Li-Ag-Zn compound Li₆AgZn in R-3m, #166
functional: PBEsol
a: 4.498 Å
cell length c: 22.03 Å

tin germanide Sn₄Ge₃ in C2/m, #12, (001)-oriented surface, 6.2 Å film
functional: PBEsol
DOS near E_F (about ±0.2 eV): 0.337 states/eV per atom

titanium molybdenum nitride TiMoN₂ in P-6m2, #187, (11-20)-oriented surface, 5.7 Å film
functional: PBE
E_surf: 2.58 J/m2

tantalum niobium carbide TaNbC₂ in C2/m, #12
functional: PBEsol
DOS near E_F (about ±0.4 eV): 0.330 states/eV per atom

chalcopyrite-type ZGP, (110)-oriented surface, 3.9 Å film
functional: PBE
EA: 4.38 eV
observed: ZnGeP2 (I-42d): electron affinity = 3.58 eV

wurtzite ZnTe in P63mc, neutral Zn vacancy, 36-atom cell, Zn-rich
functional: PBE
E_f: 2.22 eV

Cu₂AuAgLa₄Se₈ in P2, #3
functional: PBEsol
volume: 23.4 Å3/atom

ScInAlGaN4 in Pm
functional: PBE
static dielectric constant: 12.1

GeSb₂Se₂Te₂ in R-3m, #166, (10-11)-oriented surface, 11.0 Å film
functional: PBE
EA: 4.28 eV

tantalum tungsten nitride TaWN₂ in Pmn2₁, #31, (100)-oriented surface, 6.1 Å film
functional: r2SCAN
DOS near E_F (about ±0.2 eV): 0.316 states/eV per atom

strontium magnesium zinc nitride Sr₄MgZnN₄ in Cmmm, #65, (100)-oriented surface, 8.1 Å film
functional: PBEsol
IP: 3.17 eV

InGaSe2 in P3m1, sheet, 1 layer
functional: PBE0@PBE
remark: doubtful
IP: 6.68 eV

TiSSe in P-6m2, #187, antimony on the selenium site, 1 in 8
functional: GFN1-xTB (tight binding)
DOS near E_F (about ±0.4 eV): 0.926 states/eV per atom

Ge₃Si₃N₈ in Pm, #6, neutral vacant silicon site (site 3 of 3), 28-atom cell
functional: PBEsol
remark: doubtful: differences from other cells or methods may come from unequal k-meshes, smearings or other settings
maximum local spin moment: 0.330 μB

B1 lanthanum monoselenide, phosphorus on the selenium site, 1 in 16
functional: LDA
a: 5.981 Å
avg. dopant–NN distance (6 neighbors): 2.917 Å
atomic volume change ΔΩ/Ω_0: -0.067 %

hexagonal lithium peroxide, phosphorus on the oxygen site, 1 in 16
functional: PBE
total spin magnetic moment of the cell: 1 μB
maximum local spin moment: 0.288 μB